DFT results

With HSE06-D3(BJ)//r²SCAN+rVV10, we obtain for the reaction O-AlMe2* + H2O2 → O-AlMe(OMe)* + H2O (oxidant's insertion; following O-H* + AlMe3 → O-AlMe2* + CH4; the grafted Al is bonded to one O and one OH of the surface) on OH-terminated α-cristobalite SiO2(101) with 4.9 OH nm⁻² as single silanols (1.63 nm² supercell) (remark: not checked against measurements) an adsorption energy E_ads of the reactant (negative = exothermic) of -0.79 eV, an overall reaction energy ΔE (isolated reactants → isolated products) of -4.24 eV, a ΔE_rxn from separated reactants to products still adsorbed on the surface of -4.84 eV and a gaseous product desorption energy of 0.60 eV.
Calculations on the etch step (*Si)2(*SiF)SiF + Cl2(g) → (*Si)2SiClF + *SiClF (Cl2 breaking the Si-Si dimer bond) on (100) silicon with a 2×1 dimer reconstruction and every dimer atom singly F-terminated (1.18 nm² surface cell) with rev-vdW-DF2//r²SCAN+rVV10 (remark: not checked against measurements) yield an adsorption energy E_ads before reaction (negative = exothermic) of -0.19 eV.